Calculated properties

At the RPBE//rev-vdW-DF2 level, the reaction Ru(CH2CHCH2)2(cod)* → Ru(CH2CHCH2)(CH2CHCH)(cod)* + H* on Ru(0001) (cod: 1,5-cyclooctadiene) (remark: it probably has a faster way to split) shows a transition-state level on the energy profile, with the gas-phase reactant as zero of 0.72 eV. At the RPBE//rev-vdW-DF2 level, the reaction Cu(iPr-amd)* → Cu* + iPr-amd* on Al-terminated θ-CuAl2(001) precovered with 21.9 Cu per nm² (1.83 nm² cell, iPr-amd: N,N'-diisopropylacetamidinate) (remark: the saddle has no imaginary mode on a rigid slab; the surface itself rearranges; counts from the reactant's rearranged layer; the layer is metastable) shows a transition-state level on the energy profile, with the gas-phase reactant as zero of -2.20 eV and a change in transition-state energy from the clean surface, with both energies relative to the gas of -0.10 eV. According to RPBE//rev-vdW-DF2, the reaction Mo((CH3)3CN)2(N(CH3)2)2* → Mo(CH3C(CH2)(CH3)N)((CH3)3CN)(N(CH3)2)2* + H* on Mo(110) precovered with 3.4 C2H5 per nm² (A = 1.75 nm²) (remark: the layer rearranges into a higher form than its reference, and a lower one may exist) has a transition-state level on the energy profile, with the gas-phase reactant as zero of 3.93 eV and a change in transition-state energy from the clean surface, with both energies relative to the gas of 3.41 eV. According to rev-vdW-DF2, the bond-breaking step Rh(CH2CHCH2)3* → Rh(CH2CHCH2)2(CH2CHCH)* + H* on hydrogen-precovered rhodium (111), 12.7 H nm⁻² (A = 1.57 nm²) (remark: this method missed its lab check on clean surfaces' barriers; any barrier to entering the layer is left out) has a transition-state level on the energy profile, with the gas-phase reactant as zero of -0.53 eV.